Simulation summary

Pd2NiSc3 (P-3m1); r2SCAN; volume 17.2 Å³ per atom
MnVHf (Amm2); r2SCAN; volume 15.8 Å³ per atom